First-principles data

[r2SCAN+rVV10] MnRhAl2 (space group P4/mmm): bulk modulus = 136 GPa